First-principles data

La2PtSn2 in #12 | r2SCAN | average DOS within approximately ±0.2 eV of the Fermi level: 0.545 states/eV per atom
NpOI in #129, nanosheet, thickness of 3 layers | LDA+U | magnetic moment per atom: 1.3 Bohr magnetons per atom